compound  case  functional  remark  Cl 2p3/2 BE (vs. E_vac of the adsorbate-free surface, one-point calibration to experiment) [eV]
bare monoclinic HfO2(-111)  Cl atom (bonded to Mo, and to Hf of the surface; Cl-Mo 2.60 Å, Cl-surface Hf 2.65 Å) of intact adsorbed MoOCl4, coverage 0.76 per nm²  HSE06 ΔSCF on r²SCAN+rVV10 geometries  its lab check passed, but had no case like this  203.81
OH–Si(111) with 100% coverage of the atop sites  Cl atom (bonded to Hf; one of 4 alike) of intact adsorbed HfCl4, adsorption density 0.87 nm⁻²  PBEsol ΔSCF on r²SCAN+rVV10 geometries  its lab check passed, but had no case like this; an idealized termination  203.28
chlorine-passivated Si0.5Ge0.5(100)-2×1 surface (one Cl on each dimer atom)  surface Cl atom (bonded to Si; 1.9 Å below the adsorbate-free surface's top heavy atom) beside intact adsorbed RuO4, adsorption density 0.82 nm⁻²  PBEsol ΔSCF on r²SCAN+rVV10 geometries  its lab check passed, but had no case like this; one random arrangement of the alloy; at best metastable, as a reacted form is lower; a bond of the surface opens  204.85
OH-terminated m-ZrO2(001) (7.5 bridging OH nm⁻²)  Cl atom (in CH3AlCl; bonded to Al, and to Zr of the surface; accepting an H bond from O) of the adsorbed product of the step O-H* + AlMe2Cl → O-AlMeCl* + CH4, adsorption density 0.93 nm⁻²  r²SCAN ΔSCF on r²SCAN+rVV10 geometries  its lab check passed, but had no case like this; the product may have lower forms  203.41
bare, unpassivated (0001) surface of the α polymorph of Al2O3  Cl atom (in Cl5W; bonded to W; one of 3 alike) of reacted WCl6 (split into Cl5OW (with O from the slab, on Al) and Cl (on Al)), adsorption density 0.73 nm⁻²  HSE06 ΔSCF on r²SCAN+rVV10 geometries  its lab check passed, but had no case like this; other products may be lower; less sure, as electrons probably drifted into a level that the hole pulls down  204.66
α-cristobalite SiO2(101) with 4.9 Q³ silanols/nm²  Cl atom (in ClH2NOV; bonded to V) of the adsorbed product of the step O-VOCl2* + NH3 → O-VOCl(NH2)* + HCl (earlier: VOCl3 binds at O-H and loses Cl as HCl), adsorption density 0.61 nm⁻²  HSE06 ΔSCF on r²SCAN+rVV10 geometries  its lab check passed, but had no case like this; the product may have lower forms  205.00